clean (111) facet of Pt, tetrakis(dimethylamido)hafnium adsorbed, slab cell with a surface area of 1.07 nm² by r²SCAN+rVV10 (remark: its electronic state is in doubt) -> minimum Hf(molecule)–Pt(surface) distance 2.80 Å, minimum N(molecule)–Pt(surface) distance 2.09 Å, maximum fractional increase in the molecule's Hf-N bond length upon adsorption 15 %, Q$_{Bader}$(adsorbate) 0.65 e